Crystal & Space group & Case & Functional & Result \\
\hline
Y7LaO12 & C2/c, monoclinic & Mg-on-La substitution (MgLa), in the growth that favours it most & r2SCAN with HSE06 band edges & defect formation energy ΔH_D,q (q = +1, E_F = E_V) 1.74 eV; defect formation energy ΔH_D,q (q = 0, E_F = E_V) 2.24 eV; defect formation energy ΔH_D,q (q = -1, E_F = E_V) 3.33 eV \\
ferrous aluminate(001) slab & I41/amd, tetragonal & top layer half a plane of Fe, then 2 O & r2SCAN+U & surface energy σ 1.53 J/m^2 \\
Ga2Rh2La(100) slab & P4/nmm, tetragonal & top layer Ga2Rh2La, then Ga2Rh2La & r2SCAN & surface energy σ 1.38 J/m^2 \\
strontium disulfide(101) slab & I4/mcm, tetragonal & top layer half a plane of Sr, then S & r2SCAN & Δz of surface Sr (positive away from the slab center) -0.29 angstrom \\